Calculated properties

Formula & Symmetry & Theory & Computed band gap [eV] \\
\hline
orthorhombic SrCaCdAsSb & Cmc21, #36 & M11 & 5.38 \\